DFT results

At the HSE06 hybrid DFT level, H interstitial migration in diamond-cubic germanium (space group No. 227) (path: the lowest for long-range travel, charge -1) (remark: the same calculation in r2SCAN missed its lab check) shows a minimum eigenvalue of ΔP_ij = P_ij(saddle) − ⟨P_ij(ground state)⟩, averaged over orientations, P being the elastic dipole tensor (positive for expansion) of -3.8 eV, a second-largest eigenvalue of the migration dipole tensor P_sad − ⟨P_gs⟩, ground state averaged over its orientations, positive sign for dilation of 1.9 eV and a largest eigenvalue of ΔP_ij = P_ij(saddle) − ⟨P_ij(ground state)⟩ averaged over orientations (positive for lattice expansion) of 1.9 eV.

According to optB88-vdW//rev-vdW-DF2, CH₃NHCH₂(ads) → CH₃NHCH(ads) + H(ads) on Si-terminated CoSi₂(111) (remark: not checked against measurements) has an energy of reaction with all species adsorbed separately of 0.13 eV.

At the PW6B95-D3(BJ)//ωB97X-D3(BJ) level, the entrance-channel complex of the gas-phase IrF₆ + Al(CH₃)₂Cl → IrClF₅ + Al(CH₃)₂F exchange reaction (S = 3/2) (remark: not checked against measurements; strong spin-orbit coupling is left out) shows an enthalpy relative to the separated reactants at 298 K of -185.0 kJ/mol.

According to binary-encounter-Bethe (BEB) theory on Hartree-Fock orbitals with an ωB97M-V threshold, gaseous Mg(OH) (name: hydroxomagnesium) (remark: not checked against measurements) has an ionization rate constant K_iz for Maxwellian electrons at T_e = 2 eV of 7.6e-16 m³/s, an ionization rate constant K_iz for Maxwellian electrons at T_e = 3 eV of 3.6e-15 m³/s, an ionization rate constant K_iz for Maxwellian electrons at T_e = 5 eV of 1.5e-14 m³/s and an ionization rate constant K_iz for Maxwellian electrons at T_e = 10 eV of 5.1e-14 m³/s.

At the PBEsol (partly with r²SCAN force constants) + T-matrix and Boltzmann transport level, P on O's site in beta-Ga2O3 (space group C2/m) (threefold (two tetrahedral Ga neighbors) O site, charge -1, P relaxed off the site, no free-carrier scattering, 1e20 defects/cm³, axes b < c < a) (remark: the same calculation in r2SCAN missed its lab check on dopants that give free carriers; the defect's scattering is probably a little low) shows a lattice contribution to the thermal conductivity parallel to a at 300 K of 10.3 W/(m K), a phonon thermal conductivity in the b direction at 300 K of 16.0 W/(m K) and a phonon thermal conductivity normal to the (001) plane at 300 K of 13.3 W/(m K).

At the PBEsol on r²SCAN+rVV10 geometries level, a free-standing (001) film of 6 cation layers cut from tetragonal (P42/nmc) Hf0.5Zr0.5O2 (indexed on a 3.6 × 3.6 × 5.2 Å cell, Hf and Zr in alternate planes, with 2 NH3 taken up on each face per 26 Å² cell) (remark: not checked against measurements) shows a relative energy of the parent bulk polymorph, referenced to bulk monoclinic P21/c of 106.7 meV per cation.

At the LDA + Landauer transport level, Co at the Σ5 (210)[001] symmetric tilt grain boundary of Ir (fcc) (substituted for Ir, areal solute concentration 3.03 atoms/nm²) (remark: the same calculation in r2SCAN missed its lab check on pure metals' clean boundaries; what a magnetic solute adds depends strongly on the functional; may not be converged) shows a solute-induced increase in specific grain boundary resistance of 0.086 fΩ m², an area-normalized resistance of 0.530 fΩ m², a mean reflection coefficient for electrons of 52.3 % and a Landauer conductance per unit cross-sectional area of 0.9876 ×10¹⁵ S/m².

According to harmonic transition-state theory on optB88-vdW//rev-vdW-DF2, the reaction H2O* → OH* + H* on Ni/Si-terminated NiSi(010) (axes b < a < c) (remark: the same calculation in rev-vdW-DF2 missed its lab check on barriers) has a base-10 logarithm of the forward reaction rate constant in s⁻¹ at 200 °C of 12.5, a base-10 logarithm of the forward reaction rate constant in s⁻¹ at 300 °C of 12.5, a base-10 logarithm of the forward reaction rate constant in s⁻¹ at 400 °C of 12.6, a log10 of the reverse rate constant in s⁻¹ at 300 °C, per site at unit coverages of 1.9 and a log10 of the reactive sticking coefficient at 300 °C of 0.0.

At the PBEsol + transition-state theory with r²SCAN vibrations level, Al₅W (space group No. 182) (Al-rich by 0.2 at.%) (remark: the same calculation in r2SCAN missed its lab check on diffusion in compounds; a lower path may exist) shows an activation energy for net-transport (non-tracer) diffusion of whole formula units in the basal plane at 300 °C of 4.93 eV, a lg(D_⊥c/(cm²/s)) for net, non-tracer transport of complete formula units, T = 100 °C of -68.0, a lg(D_⊥c/(cm²/s)) for net, non-tracer transport of complete formula units, T = 300 °C of -44.8 and a lg(D_⊥c/(cm²/s)) for net, non-tracer transport of complete formula units, T = 400 °C of -38.3.

At the r2SCAN meta-GGA level, an O atom (bonded to 3 In and 1 Zn; 3.86 Å from the defect) at interstitial H (charge -1; as H on metal; nearest metals In at 1.8 Å, Ga at 2.0 Å, Ga at 2.6 Å, Zn at 2.8 Å and In at 3.4 Å) in amorphous In-Ga-Zn oxide (In:Ga:Zn = 5:1:3) (remark: such values missed their lab check; a learned potential made the glass; usually not the lowest form at this charge) shows a ¹⁷O C_Q of 2.77 MHz and an asymmetry parameter of the nuclear quadrupole interaction of 0.49.

At the r²SCAN+rVV10 level, tetragonal (P42/nmc) Hf0.5Zr0.5O2 with Sc on 6.25% of the cation sites and Ta on 6.25% of the cation sites (stress-free, one quasi-random Hf14Zr14Sc2Ta2O64 cell) shows an effective coordination number (ECN) of Ta of 5.7, a mean bond distance of Ta to its bonded neighbours of 2.004 Å, an effective coordination number (ECN) of O of 3.2 and a mean bond distance of O to its bonded neighbours of 2.131 Å.

At the r²SCAN with a full core hole level, an O atom (of a hydroxyl; neighbours In at 2.21 Å (which has 6 O), In at 2.32 Å (6 O), In at 2.34 Å (5 O); H at 0.993 Å; 0.99 Å from the defect) at interstitial H (charge +1; as a hydroxyl; nearest metals In at 2.5 Å, Ga at 2.7 Å, In at 2.7 Å, In at 2.9 Å and Ga at 2.9 Å) in amorphous In-Ga-Zn oxide (In:Ga:Zn = 2:1:2) (1 eV broadening, energy scale calibrated to ZnO's measured peak) (remark: not checked against measurements; a learned potential made the glass) shows an O K-edge XANES peak height (absolute cross section, peak 1 of 2) of 1.01 Mb and an O K-edge XAS peak cross-section (peak 2 of 2) of 1.30 Mb.

At the a collision-limit estimate on ωB97M-V//PBE0-D3(BJ) level, the gas-phase reaction GeF4(NH3) → GeF4 + NH3 (remark: not checked against measurements) shows a log10 k_∞ (s⁻¹), upper bound, 200 °C of 9.3, a log10 k_∞ (s⁻¹), upper bound, 300 °C of 10.6 and a log10 k_∞ (s⁻¹), upper bound, 400 °C of 11.6.

At the r²SCAN with HSE06 band edges + a polaron self-interaction correction level, Al on In's site in bixbyite In2O3 (space group Ia-3) (on the 8a site with 6 O neighbours at a mean 2.18 Å) (remark: a charge may not be stable; such peaks were too low in GaN) shows an emission peak energy for radiative electron capture in charge state +1 of 1.26 eV.

At the HSE06 ΔSCF on r²SCAN+rVV10 geometries level, a C atom (bonded to 3 H and C) of intact adsorbed Si(nPr)Cl3 on (1̄11)-oriented monoclinic HfO₂ after surface hydroxylation (2.3 × 10¹⁴ terminal and 2.3 × 10¹⁴ bridging OH groups/cm²) (adsorbed at an areal density of 0.76/nm²) (remark: its lab check passed, but had no case like this; at best metastable, as a reacted form is lower) shows an E_B(C 1s) (adsorbate-free surface E_vac = 0, calibrated to one experimental line) of 289.95 eV.

At the r²SCAN+rVV10 level, wurtzite AlN alloyed with Sc at 8.33% of the cation sites ((0001) film, -3% epitaxial strain, one Al₄₄Sc₄N₄₈ SQS supercell) (remark: not checked against measurements) shows a κ_⊥ (static, perpendicular to c, fixed strain) of 7.83 and a static dielectric tensor component ε_33 at fixed strain of 9.24.

According to PBEsol on r²SCAN+rVV10 geometries, Sn-doped anatase TiO₂ (1 Sn replacing Ti per 8 f.u.) (space group P4̄2m, zero stress, ideal anatase axes with a ≤ b) (remark: this method missed its lab check) has an optical dielectric constant along the a axis of 6.39, an optical dielectric constant along the b axis of 6.39 and an optical permittivity ε_∞ along c of 5.95.

At the r2SCAN meta-GGA level, Cl at the P position (Cl(P)) in B3 aluminum phosphide (charge state +2) shows an off-centre shift of chlorine relative to the lattice site of 0.00 Å.

According to vdW-DF2, AlH3(NMe3) adsorbed on bare Rh(111) (molecular adsorption, coverage 1.01 nm⁻²) (remark: partly dissociated, with a bond stretched by over 18%) has a shortest interfacial Al-Rh bond, adsorbate Al to substrate Rh of 2.43 Å.

At the B2GP-PLYP-D3(BJ)//ωB97X-D3(BJ) level, the gas-phase ion-pair formation e⁻ + MoCp(allyl)(CO) → MoCp(CO)⁺ + allyl⁻ + e⁻ (remark: not checked against measurements; a ground state's spin is unsure) shows a thermodynamic threshold energy at 0 K of 9.64 eV.

At the RPBE level, Cl on Y's site in Al2Y (space group Fd-3m) (remark: not checked against measurements) shows an E_f − E_f,min for Cl sites, Al-rich limit bounded by zero native defect formation energy of 0.00 eV, an E_f − E_f,min for Cl sites, Y-rich limit bounded by zero native defect formation energy of 1.55 eV and a relative formation energy of Cl (most stable site = 0) at chemical potentials midway between the two limits of 0.00 eV.

At the ωB97X-D3(BJ) level, gaseous ReO2F3⁻ (doublet, anion of: trifluorodioxorhenium) shows a centre-to-ligand Re–O distance of 1.703 Å, a shortest Re–F bond length (central atom to ligand) of 1.916 Å, a longest Re–F distance from the central atom to a ligand of 1.938 Å, a smallest F–Re–F valence angle of 85 deg, a widest F–Re–F angle of 170 deg and a smallest angle subtended at rhenium by its fluorine and oxygen neighbours of 92 deg.

At the r²SCAN+rVV10 level, wurtzite GaN with Mg on 6.25% of the cation sites and W on 2.08% of the cation sites (stress-free, one quasi-random Ga44Mg3WN48 cell) shows an effective coordination number (ECN) of N of 3.9 and a mean bond distance of N to its bonded neighbours of 1.948 Å.

According to r2SCAN meta-GGA, polar orthorhombic (Pca21) HfO2 with Lu on 12.5% of the cation sites and Nb on 12.5% of the cation sites (stress-free, one quasi-random Hf24Lu4Nb4O64 cell, single domain, axis 1 the long one and 3 along the polarization as counted from fluorite) (remark: not checked against measurements) has a stiffness tensor element c11 of 338 GPa, a stiffness tensor element c22 of 390 GPa, a stiffness tensor element c33 of 384 GPa, a stiffness tensor element c23 of 124 GPa, a stiffness tensor element c13 of 96 GPa and a stiffness tensor element c12 of 125 GPa.